Computed values

crystal, case, theory, remark, ΔE_uptake of the ligand [eV]
amorphous AlF3, "reaction Al* + pyridine(g) → Al(py)* (py = pyridine) at a top Al atom (originally bonded to 5 F), surface unit cell of 1.39 nm²", HSE06-D3(BJ)//r²SCAN+rVV10, not checked against measurements; one site of one small amorphous model, -1.24
fivefold site on the (01-12) surface of GaF3, "reaction Ga(SCH3)* + F* + CH3SH(g) → Ga(SCH3)2* + HF(g) at a top Ga atom (originally bonded to 5 F), surface unit cell of 2.01 nm²", HSE06-D3(BJ)//r²SCAN+rVV10, not checked against measurements; a state may be metastable, -0.18